When CsBaP (space group Pnma) is calculated with r²SCAN+rVV10, the shear elastic modulus is 11 GPa and the E-modulus is 28 GPa. When Be2Si3CN4 (space group C2) is calculated with HSE06 hybrid DFT, the computed minimum direct band gap is 3.87 eV, the volumetric mass density is 3.25 g/cm^3 and the formation energy with respect to competing phases is 38 meV per atom. We ran r²SCAN with the coupling to phonons on CuBe (space group P213) (spin-orbit: if heavy) and found that its Sommerfeld constant from r2SCAN with any spin-orbit coupling correction included is 2.36 mJ/(mol K²). We ran r2SCAN meta-GGA on the Mg2HgAs2 (112) surface (space group I4_1/acd) and found that its ionization potential (IP) is 4.58 eV.